Within GGA-PBEsol, PdTe2Se3 in Pm is found to have a polycrystalline shear wave velocity of 1.762 km s⁻¹ and a Debye characteristic temperature from elastic data of 203.0 K. Within PET-OMAD-S (machine-learned potential), Zn5CdSTe4Se in #8 is found to have a polycrystalline shear wave velocity of 2.041 km s⁻¹ and a Debye characteristic temperature from elastic data of 228.2 K. Within GGA-PBEsol, Mg2AuAg in P4/mmm is found to have a polycrystalline shear wave velocity of 1.966 km s⁻¹ and a Debye characteristic temperature from elastic data of 253.0 K. Within r²SCAN, Fe3Al2Si in P-3m1 is found to have a polycrystalline shear wave velocity of 4.066 km s⁻¹ and a Debye characteristic temperature from elastic data of 603.9 K. Al3GaSb4 in #115 was studied in GGA-PBEsol, where its polycrystalline shear wave velocity equals 2.546 km s⁻¹ and its Debye characteristic temperature from elastic data equals 274.0 K. ZnHg2CdTe4 in #38 was studied in PET-OMat-S (machine-learned potential), where its polycrystalline shear wave velocity equals 1.506 km s⁻¹ and its Debye characteristic temperature from elastic data equals 153.6 K. Cd2Mg2TeS3 in #8 was studied in HSE06, where its polycrystalline shear wave velocity equals 2.148 km s⁻¹ and its Debye characteristic temperature from elastic data equals 241.4 K. Within GGA-PBEsol, Al4TeS5 in P1 is found to have a polycrystalline shear wave velocity of 2.789 km s⁻¹ and a Debye characteristic temperature from elastic data of 325.4 K. Within GGA-PBEsol, Ag4CaSrS4 in #12 is found to have a polycrystalline shear wave velocity of 2.266 km s⁻¹ and a Debye characteristic temperature from elastic data of 275.6 K. CuAu3I4 in P-43m was studied in N12, where its polycrystalline shear wave velocity equals 1.052 km s⁻¹ and its Debye characteristic temperature from elastic data equals 112.0 K. Sr5CaGeO8 in Immm was studied in SevenNet-0+D3(BJ) (machine-learned potential), where its polycrystalline shear wave velocity equals 3.433 km s⁻¹ and its Debye characteristic temperature from elastic data equals 448.4 K. InCu2BSe4 in #82 was studied in r²SCAN, where its polycrystalline shear wave velocity equals 2.382 km s⁻¹ and its Debye characteristic temperature from elastic data equals 289.3 K. PbSnPt2Mg4Sr2 in #38 was studied in PET-MAD-S 1.6 (machine-learned potential), where its polycrystalline shear wave velocity equals 1.764 km s⁻¹ and its Debye characteristic temperature from elastic data equals 201.5 K. La2Ba2O2SeS2 in #12 was studied in HSE06, where its polycrystalline shear wave velocity equals 2.012 km s⁻¹ and its Debye characteristic temperature from elastic data equals 221.6 K. Within MACE-MPA-0 (machine-learned potential), Sr3CaGe4 in Cm is found to have a polycrystalline shear wave velocity of 2.507 km s⁻¹ and a Debye characteristic temperature from elastic data of 271.4 K. Within HSEsol, Ta5Fe in P4/mmm is found to have a polycrystalline shear wave velocity of 2.006 km s⁻¹ and a Debye characteristic temperature from elastic data of 262.9 K. AgCuAlGaTe4 in I-4 was studied in PET-OMat-S+D3(BJ) (machine-learned potential), where its polycrystalline shear wave velocity equals 1.759 km s⁻¹ and its Debye characteristic temperature from elastic data equals 192.7 K. Within MACE-MPA-0 (machine-learned potential), ZnCd2MgS2O2 in #6 is found to have a polycrystalline shear wave velocity of 2.218 km s⁻¹ and a Debye characteristic temperature from elastic data of 280.4 K. silver aluminum oxide in #122 was studied in r²SCAN, where its polycrystalline shear wave velocity equals 2.249 km s⁻¹ and its Debye characteristic temperature from elastic data equals 325.3 K. SnCa2GeS4 in #10 was studied in LDA, where its polycrystalline shear wave velocity equals 3.284 km s⁻¹ and its Debye characteristic temperature from elastic data equals 388.4 K. Within GGA-PBEsol, MgMoO4 in Cmcm is found to have a polycrystalline shear wave velocity of 3.221 km s⁻¹ and a Debye characteristic temperature from elastic data of 450.1 K. Within GGA-PBEsol, Fe3CrZr2 in #166 (remark: not the ground state) is found to have a polycrystalline shear wave velocity of 2.769 km s⁻¹ and a Debye characteristic temperature from elastic data of 388.0 K. Within PET-MAD-S 1.6 (machine-learned potential), Zn4Mg2Se3S2Te in #1 is found to have a polycrystalline shear wave velocity of 2.333 km s⁻¹ and a Debye characteristic temperature from elastic data of 270.8 K. InGd3O in #115 was studied in r²SCAN, where its polycrystalline shear wave velocity equals 2.257 km s⁻¹ and its Debye characteristic temperature from elastic data equals 264.4 K. Within r²SCAN, γ-titanium monoaluminide is found to have a polycrystalline shear wave velocity of 4.459 km s⁻¹ and a Debye characteristic temperature from elastic data of 583.5 K. Within r²SCAN, AgPtMg2 in #47 is found to have a polycrystalline shear wave velocity of 1.778 km s⁻¹ and a Debye characteristic temperature from elastic data of 233.1 K. Within PET-MAD-S 1.6 (machine-learned potential), Pt3PdGe4 in #6 is found to have a polycrystalline shear wave velocity of 2.002 km s⁻¹ and a Debye characteristic temperature from elastic data of 263.3 K. Within HSE06, Cs2SrPb2Se4 in C2/m is found to have a polycrystalline shear wave velocity of 1.228 km s⁻¹ and a Debye characteristic temperature from elastic data of 121.9 K. InB4P4Sb in #82 was studied in r²SCAN, where its polycrystalline shear wave velocity equals 4.818 km s⁻¹ and its Debye characteristic temperature from elastic data equals 640.3 K. Within PET-OMat-S (machine-learned potential), RuPdCaSiGe in #20 is found to have a polycrystalline shear wave velocity of 2.982 km s⁻¹ and a Debye characteristic temperature from elastic data of 377.8 K. Bi3Pb2K4Sb in #8 was studied in PET-MAD-S 1.6 (machine-learned potential), where its polycrystalline shear wave velocity equals 1.100 km s⁻¹ and its Debye characteristic temperature from elastic data equals 103.4 K. Cu2Au in #71 was studied in r²SCAN, where its polycrystalline shear wave velocity equals 1.745 km s⁻¹ and its Debye characteristic temperature from elastic data equals 246.0 K.